DFT results

With r2SCAN, we obtain for Hf2Cu2Ga3 (I4/mmm) a volume of 15.6 Å³ per atom.

Calculations on Al2V4CN (P-3m1) with r2SCAN yield a bulk modulus of 190 GPa.

With r2SCAN, we obtain for InTm3N (Pm-3m) an energy of the cheapest swap of two unlike atoms of 5.59 eV.

With HSEsol, we obtain for Sr7PbTa16O48 (Cm) a volume of 12.9 Å³ per atom.

Calculations on the (100) face of OsLa16O16Se3S8 (Cm) with r2SCAN yield a surface energy of 0.66 J/m².

With r2SCAN, we obtain for Na15Ge4 (I-43d) a density of 2.12 g/cm³, an energy above competing phases of 2 meV/atom, a cohesive energy of 1.75 eV/atom and a states at Fermi level of 0.47 per eV per atom.

With r2SCAN, we obtain for the (310) face of Ga8Co2Mn (Cmmm) a surface energy of 1.07 J/m².

With r2SCAN+rVV10, we obtain for the (110) surface of defect chalcopyrite CdIn2Te4 (I-4) a surface energy of 0.50 J/m².

Calculations on NiPbNa2O4 (P2/m) with r2SCAN yield a largest atomic moment of 1.65 μB, a magnetisation of 0.00 T and a lead of parallel spins over the best other order of -5 meV per magnetic atom.

Calculations on the (001) face of Ga2Se5 (C2) with r2SCAN+rVV10 yield a surface energy of 0.20 J/m².

Calculations on the (001) face of V3C2 (Cmcm) with r2SCAN+rVV10 yield a work function of 4.02 eV.

Calculations on AgLaCa2F8 (I4/mmm) with HSE06 yield a volume of 14.9 Å³ per atom.